Computed values

BaNi3P2 (C2/m); PBEsol+DMFT; maximum dynamically screened moment of a d shell in the paramagnetic state 0.091 μ_B; max. instantaneous d moment 1.005 μ_B; mass enhancement m*/m 1.298
Fr3Cu3As2 (R-3m), Sn substituting for As, 1 in 8; DD-r2SCANH (remark: doubtful); calculated max. energy gap near E_F 1.015 eV